Simulation summary

transition-state theory on ωB97M-V//r²SCAN+rVV10 run on hydroxylated m-HfO2(-111) (2.3 terminal OH/nm², 2.3 bridging OH/nm²), reaction Hf(NMe2)4 → Hf(NMe2)3* + NMe2* (Hf(NMe2)4 = tetrakis(dimethylamido)hafnium) at a full inhibitor layer of aniline (bound by aniline + OH* → C6H6N* + H2O; 4.6 per nm²), less one molecule per cell,, lateral cell area 1.31 nm², under 10 Pa of gas (remark: not checked against measurements; from a constrained structure, not a true saddle; with estimated vibrations) finished: log10 k_fwd (k_fwd in s⁻¹, adsorbed reactant) at 250 °C = -31.7
transition-state theory on optB88-vdW//r²SCAN+rVV10 run on pristine (100) surface of TiN, reaction RuCpEt(CO)2 → Ru(C5H5)Et(CO)* + CO* (RuCpEt(CO)2 = dicarbonyl(cyclopentadienyl)(ethyl)ruthenium) at a full inhibitor layer of bis(dimethylamino)dimethylsilane (bound by SiMe2(NMe2)2 → SiC4H12N* + C2H6N*; 1.1 per nm²), less one molecule per cell,, lateral cell area 1.78 nm², under 10 Pa of gas (remark: not checked against measurements; an unconfirmed saddle; other bonds change too; with estimated vibrations) finished: log10 k_fwd (k_fwd in s⁻¹, adsorbed reactant) at 250 °C = 8.3
transition-state theory on rev-vdW-DF2//r²SCAN+rVV10 run on amorphous SiO2 surface bearing 4.1 OH groups per nm², reaction Ru(tmm)(CO)3 → Ru(tmm)(CO)2* + CO (Ru(tmm)(CO)3 = tricarbonyl(trimethylenemethane)ruthenium) at a full inhibitor layer of phenol (bound by phenol + OH* → C6H5O* + H2O; 4.1 per nm²), less one molecule per cell,, lateral cell area 1.45 nm², under 10 Pa of gas (remark: not checked against measurements; from a constrained structure, not a true saddle; one patch of a glass that a learned potential made; the constraint may raise the top; the slab has a lower form; with estimated vibrations) finished: log10 k_fwd (k_fwd in s⁻¹, adsorbed reactant) at 250 °C = -16.0
transition-state theory on optB88-vdW//r²SCAN+rVV10 run on clean Ru(0001) surface, reaction Ru(tmm)(CO)3 → Ru(tmm)(CO)3* (between the inhibitors; Ru(tmm)(CO)3 = tricarbonyl(trimethylenemethane)ruthenium) at a full inhibitor layer of butyl(dimethylamino)dimethylsilane (bound by SiMe2(nBu)(NMe2) → SiC8H20N* + ½ H2; 1.9 per nm²), lateral cell area 1.57 nm², under 10 Pa of gas (remark: not checked against measurements; from a constrained structure, not a true saddle; the inhibitors move aside, over an unknown barrier; the top may be a constrained point on the way into the layer; with estimated vibrations) finished: log10 k_fwd (k_fwd in s⁻¹, adsorbed reactant) at 250 °C = 9.1
transition-state theory on rev-vdW-DF2//r²SCAN+rVV10 run on clean c-TaN(100), distorted, reaction [C2H3O2]* + Ta(NMe2)5 → NMe2* + [C2H3O2]Ta(NMe2)4* (Ta(NMe2)5 = pentakis(dimethylamido)tantalum) at a full inhibitor layer of acetic acid (bound by AcOH → C2H3O2* + ½ H2; 5.2 per nm²), less one molecule per cell,, lateral cell area 1.54 nm², under 10 Pa of gas (remark: not checked against measurements; from a constrained structure, not a true saddle; its electronic state is in doubt; the ideal slab's distortion is peculiar to this cell; with estimated vibrations) finished: log10 k_fwd (k_fwd in s⁻¹, adsorbed reactant) at 250 °C = -20.5
transition-state theory on optB88-vdW//r²SCAN+rVV10 run on Si-OH/Ge-H-terminated Si0.5Ge0.5(100), every dimer having OH on its Si and H on its Ge, on alternate sides of the row, reaction MoO2Cl2 → MoO2Cl* + Cl* (opening one of the surface's Si-Ge bonds), lateral cell area 1.22 nm², under 10 Pa of gas (remark: r2SCAN+rVV10 missed its lab check on sticking probabilities; a lower, reacted state exists; its electronic state is in doubt; one random arrangement of the alloy; other bonds change too; with estimated vibrations) finished: log10 k_fwd (k_fwd in s⁻¹, adsorbed reactant) at 250 °C = 6.8
transition-state theory on rev-vdW-DF2//r²SCAN+rVV10 run on clean Cu(111) surface, reaction [C4H7O2]* + Ru(EtCp)2 → EtCp* + [C4H7O2]Ru(EtCp)* (Ru(EtCp)2 = bis(ethylcyclopentadienyl)ruthenium) at a full inhibitor layer of butanoic acid (bound by nPrCOOH → C4H7O2* + ½ H2; 6.1 per nm²), less one molecule per cell,, lateral cell area 1.48 nm², under 10 Pa of gas (remark: not checked against measurements; a surface atom is drawn up, over an unknown barrier; from a constrained structure, not a true saddle; with estimated vibrations) finished: log10 k_fwd (k_fwd in s⁻¹, adsorbed reactant) at 250 °C = -41.3
transition-state theory on rev-vdW-DF2//r²SCAN+rVV10 run on bare W(110), reaction Mo(cht)(CO)3 → C10H7MoO3* + H* (by C-H scission; Mo(cht)(CO)3 = tricarbonyl(cycloheptatriene)molybdenum) at a full inhibitor layer of butanal (bound by butanal → C4H7O* + ½ H2; 4.0 per nm²), less one molecule per cell,, 1.48 nm² cell, gas at 10 Pa (remark: not checked against measurements; the inhibitors move aside, over an unknown barrier; with estimated vibrations) finished: log10 k_fwd (k_fwd in s⁻¹, adsorbed reactant) at 250 °C = -13.2
transition-state theory on ωB97M-V//r²SCAN+rVV10 run on amorphous WO3 with 4.1 OH per nm² (a model of tungsten's native oxide), carrying the product of O-H* + Ru(C6H6)(chd) → O-Ru(C6H6)(chd·H)*, reaction Ru(C6H6)(chd·H)* + H2 → RuH(C6H6)* + chd·H2, 1.46 nm² cell, gas at 10 Pa (remark: not checked against measurements; a lower path may exist; one patch of a glass that a learned potential made; with estimated vibrations) finished: log10 k_fwd (k_fwd in s⁻¹, adsorbed reactant) at 250 °C = 6.5
transition-state theory on HSE06-D3(BJ)//r²SCAN+rVV10 run on a-Si3N4 surface bearing 4.3 NH2 groups and 4.3 NH groups per nm², reaction N-H* + Ru(tmm)(CO)3 → N-Ru(CO)3(tmm·H)* (Ru(tmm)(CO)3 = tricarbonyl(trimethylenemethane)ruthenium) at a full inhibitor layer of octylphosphonic acid (bound by OctPO3H2 + NH2* → PC8H18O3* + NH3; 4.3 per nm²), less one molecule per cell,, lateral cell area 1.16 nm², under 10 Pa of gas (remark: not checked against measurements; a lower path may exist; energies may be too low, as the slab itself rearranged; from a constrained structure, not a true saddle; its edge-sharing tetrahedra may be unusually reactive; one patch of a glass that a learned potential made; the reference layer relaxed to a lower form; the slab has a lower form; with estimated vibrations) finished: log10 k_fwd (k_fwd in s⁻¹, adsorbed reactant) at 250 °C = -43.8
transition-state theory on HSE06-D3(BJ)//r²SCAN+rVV10 run on amorphous Al2O3 surface bearing 7.2 OH groups per nm², reaction Ru(cymene)(chd) → Ru(cymene)* + chd (Ru(cymene)(chd) = (1,3-cyclohexadiene)(p-cymene)ruthenium), lateral cell area 1.11 nm², under 10 Pa of gas (remark: r2SCAN+rVV10 missed its lab check on sticking probabilities; a lower path may exist; crowded by its periodic images; includes a surface proton's move; one patch of a glass that a learned potential made; the products lie above the transition state; the saddle may be that of another motion; the slab has a lower form) finished: log10 k_fwd (k_fwd in s⁻¹, adsorbed reactant) at 250 °C = -2.2
transition-state theory on optB88-vdW//r²SCAN+rVV10 run on amorphous MoO3 with 4.1 OH per nm² (a model of molybdenum's native oxide), reaction O-[C6H11]* + Hf(NMe2)4 → O-Hf(NMe2)3* + [C6H11]NMe2 (Hf(NMe2)4 = tetrakis(dimethylamido)hafnium) at a full inhibitor layer of 3-hexyne (bound by hexyne + H* → C6H11*; 2.7 per nm²), less one molecule per cell,, 1.46 nm² cell, gas at 10 Pa (remark: not checked against measurements; from a constrained structure, not a true saddle; its electronic state is in doubt; one patch of a glass that a learned potential made; with estimated vibrations) finished: log10 k_fwd (k_fwd in s⁻¹, adsorbed reactant) at 250 °C = -2.6
transition-state theory on HSE06-D3(BJ)//r²SCAN+rVV10 run on (2×1)-reconstructed Si(100) with each dimer capped by one NH2 and one H (NH2 groups all on the same side of the row), reaction Mo(CO)6 → MoC6O6(NH2)* (in which the surface's Si-N bond parts, with what it took from the surface in brackets), lateral cell area 1.18 nm², under 10 Pa of gas (remark: r2SCAN+rVV10 missed its lab check on sticking probabilities; with estimated vibrations) finished: log10 k_fwd (k_fwd in s⁻¹, adsorbed reactant) at 250 °C = -0.5
transition-state theory on rev-vdW-DF2//r²SCAN+rVV10 run on clean Pt(111) surface, reaction Hf(NMe2)4 → Hf(NMe2)3* + NMe2* (Hf(NMe2)4 = tetrakis(dimethylamido)hafnium) at a full inhibitor layer of butanal (bound by butanal → C4H7O* + ½ H2; 5.4 per nm²), less one molecule per cell,, lateral cell area 1.67 nm², under 10 Pa of gas (remark: not checked against measurements; from a constrained structure, not a true saddle; the reference layer relaxed to a lower form; with estimated vibrations) finished: log10 k_fwd (k_fwd in s⁻¹, adsorbed reactant) at 250 °C = -17.9
transition-state theory on optB88-vdW//r²SCAN+rVV10 run on wz-CoO(0001) with 5.7 bridging OH nm⁻², as a model of the native oxide on cobalt, reaction Ru(tmm)(CO)3 → C7H5O3Ru* + H* (by C-H scission; Ru(tmm)(CO)3 = tricarbonyl(trimethylenemethane)ruthenium) at a full inhibitor layer of butanethiol (bound by BuSH + OH* → C4H9S* + H2O; 5.7 per nm²), lateral cell area 1.40 nm², under 10 Pa of gas (remark: not checked against measurements; a structure isn't fully relaxed; from a constrained structure, not a true saddle; this method nearly closes the oxide's gap; with estimated vibrations) finished: log10 k_fwd (k_fwd in s⁻¹, adsorbed reactant) at 250 °C = -49.2
transition-state theory on ωB97M-V//r²SCAN+rVV10 run on La2O3(0001) (hexagonal, hydroxylated, 10.0 OH/nm²), reaction Ru(tmm)(CO)3 → Ru(tmm)(CO)2* + CO (Ru(tmm)(CO)3 = tricarbonyl(trimethylenemethane)ruthenium) at a full inhibitor layer of aniline (bound by aniline + OH* → C6H6N* + H2O; 3.3 per nm²), lateral cell area 1.20 nm², under 10 Pa of gas (remark: not checked against measurements; from a constrained structure, not a true saddle; the slab has a lower form; the surface has many forms, and lower ones may exist; with estimated vibrations) finished: log10 k_fwd (k_fwd in s⁻¹, adsorbed reactant) at 250 °C = -24.0
transition-state theory on rev-vdW-DF2//r²SCAN+rVV10 run on clean C54-TiSi2(001), reaction [C4H7O]* + Hf(NMe2)4 → NMe2* + [C4H7O]Hf(NMe2)3* (Hf(NMe2)4 = tetrakis(dimethylamido)hafnium) at a full inhibitor layer of butanal (bound by butanal → C4H7O* + H*; 3.8 per nm²), lateral cell area 1.57 nm², under 10 Pa of gas (remark: not checked against measurements; from a constrained structure, not a true saddle; the slab has a lower form; with estimated vibrations) finished: log10 k_fwd (k_fwd in s⁻¹, adsorbed reactant) at 250 °C = -7.7
transition-state theory on rev-vdW-DF2//r²SCAN+rVV10 run on amorphous TiO2 with 4.1 OH per nm², carrying the product of O-H* + MoO2(acac)2 → O-MoO2(acac)* + Hacac, reaction MoO2(acac)* + H2 → MoHO(OH)(acac)*, 1.46 nm² cell, gas at 10 Pa (remark: not checked against measurements; one patch of a glass that a learned potential made; the precursor's own reaction is doubtful; with estimated vibrations) finished: log10 k_fwd (k_fwd in s⁻¹, adsorbed reactant) at 250 °C = -5.7
transition-state theory on rev-vdW-DF2//r²SCAN+rVV10 run on clean Mo(110) surface, reaction Mo(PhEt)2 → Mo(PhEt)* + PhEt* (Mo(PhEt)2 = bis(ethylbenzene)molybdenum) at a full inhibitor layer of butylphosphonic acid (bound by BuPO3H2 → PC4H10O3* + ½ H2; 5.9 per nm²), less one molecule per cell,, lateral cell area 1.54 nm², under 10 Pa of gas (remark: not checked against measurements; a structure isn't fully relaxed; a surface atom is drawn up, over an unknown barrier; from a constrained structure, not a true saddle; its electronic state is in doubt; the inhibitors move aside, over an unknown barrier; the reference layer relaxed to a lower form; with estimated vibrations) finished: log10 k_fwd (k_fwd in s⁻¹, adsorbed reactant) at 250 °C = -71.9
transition-state theory on rev-vdW-DF2//r²SCAN+rVV10 run on bare RuO2(110), reaction Hf(NMe2)4 → C8H23HfN4* + H* (by C-H scission; Hf(NMe2)4 = tetrakis(dimethylamido)hafnium), 1.18 nm² cell, gas at 10 Pa (remark: this method missed its lab check on sticking probabilities; its electronic state is in doubt; r2SCAN+rVV10's magnetism here may be an artefact; with estimated vibrations) finished: log10 k_fwd (k_fwd in s⁻¹, adsorbed reactant) at 250 °C = 12.5